First-principles data

When cubic sodium sulfide (under an applied pressure of 2 GPa) is calculated with GLLB-SC (remark: doubtful), the harmonic mean of the directional hole effective masses is 1.348 m_0.
We ran PET-OMAD-S (machine-learned potential) on C3 Hf1 Ta1 W1 (I4mm, no. 107) and found that its stiffness matrix element C44 is 86.86 GPa, its νH is 0.296, its longitudinal acoustic velocity (polycrystalline average) is 5.765 km s⁻¹, its polycrystalline shear wave velocity is 3.104 km s⁻¹ and its θD^el is 462.9 K.
When rocksalt cadmium sulfide is calculated with PBE+D3, the calculated minimum direct energy gap is 1.749 eV. When CdS (P63mc) is measured, the band gap is 2.45 eV (298 K).
When cubic boron nitride (under an applied pressure of 6 GPa) is calculated with GFN1-xTB (tight binding), the conduction-band effective mass is 0.94 m_0.